Simulation summary

Calculations on AlBP2 (C2/m) with rev-vdW-DF2 yield a volume of 15 Å³ per atom.